{"compound": "D03 TaW3", "method": "DFT-LDA", "lattice parameter a [Å]": 6.315, "density ρ [g cm⁻³]": 19.32, "average distance from each atom to its closest neighbor [Å]": 2.735, "shortest interatomic distance [Å]": 2.735}
{"compound": "YSc4Al2N7", "space_group": "No. 8", "method": "GGA-PBEsol", "mean atomic volume [A^3/atom]": 10.9}
{"compound": "SrPbSiGeO6", "space_group": "No. 47", "method": "MACE-MPA-0 (machine-learned potential)", "isotropic shear modulus μ (Hill approximation) [GPa]": 101.8, "isotropic Young's modulus in the Voigt–Reuss–Hill (VRH) scheme [GPa]": 252.4, "max. Γ phonon freq. (computed cell) [1/cm]": 669.5, "energy relative to the composition-weighted average of SrPbGe2O6 and SrPbSi2O6 in their P4/mmm forms [meV/atom]": 0.484}
{"compound": "MgHfN2 (110) surface", "space_group": "No. 122", "system": "5.1 Å film", "method": "PET-OMat-S (machine-learned potential)", "surface energy σ [J/m²]": 1.76}
{"compound": "GaAlNP", "space_group": "No. 156", "system": "substitutional lead on the gallium site, 1 in 9", "method": "rSCAN", "remark": "doubtful: it includes the strain energy of another functional's geometry", "energy of substitution [eV]": 1.54}
{"compound": "ordered MoSe0.5Te1.5", "space_group": "No. 11", "system": "two-dimensional crystal, 1 layer", "method": "DFT-LDA", "theoretical direct band gap [eV]": 1.214}
{"compound": "HfSi2", "space_group": "Fddd", "method": "GGA-PBE", "electronic DOS in a window of about ±0.4 eV centered on the Fermi energy [states/eV per atom]": 0.315}
{"compound": "delta′-Ti2N", "method": "GGA-PBE", "electronic DOS in a window of about ±0.2 eV centered on the Fermi energy [states/eV per atom]": 0.422}
{"compound": "Heusler Ru2FeSi (110) surface", "system": "8.3 Å film", "method": "r2SCAN meta-GGA", "magnetic moment per atom [Bohr magnetons per atom]": 1.01}
{"compound": "rutile GeO2", "system": "substitutional aluminum on the germanium site, 1 in 8", "experiment": "undoped GeO2 (rutile, P42/mnm): band gap = 4.68 eV", "method": "PBE+D3", "theoretical largest Eg near the Fermi energy [eV]": 2.404, "theoretical E_gap (HOMO-LUMO) [eV]": 0.000}
{"compound": "hcp Cs (0001) surface", "system": "8.8 Å film", "method": "DFT-LDA", "electronic DOS in a window of about ±0.2 eV centered on the Fermi energy [states/eV per atom]": 1.018}
{"compound": "Ti4NbAl2C3", "space_group": "No. 160", "system": "substitutional vanadium on the titanium site (site 3 of 4), 25% V", "method": "WC", "electronic DOS in a window of about ±0.4 eV centered on the Fermi energy [states/eV per atom]": 0.405}